Calculated properties

LDA gives Sr2Pb4Te5S (C2/m) an enthalpy of formation of -0.87 eV per atom.
LAK predicts that ordered Hg0.25Mg0.75Te0.75Se0.25 (No. 160) has an enthalpy of formation of -0.81 eV per atom.